Cs3(N3)Te in Cm | DFT-r2SCAN | first-step gravimetric O₂ capacity: 1.4 %
Tl3SbS3 in R3m | r2SCAN+rVV10 | first-step gravimetric O₂ capacity: 7.7 %
CuRb₂SbSe₄ in P2₁/m | DFT-r2SCAN | first-step gravimetric O₂ capacity: 4.5 %
HgSe₃S₃ in P1̄ | r2SCAN+rVV10 | first-step gravimetric O₂ capacity: 12.0 %